| Compound | Space group | Method | V/N [A^3/atom] |
|---|---|---|---|
| Fe2CoNi | P4/mmm | MEAM (force field) | 11.6 |